DFT results

BaTm₂ZnO₅ in Pnma, #62 was studied in r2SCAN shifted to the HSE06 gap, where its n_∞ equals 1.98, its optical dielectric constant equals 3.90, its n at 589 nm equals 2.01, its zero-frequency electronic birefringence Δn(0) equals 0.014, its birefringence (λ = 589 nm) equals 0.015 and its Abbe coefficient equals 45.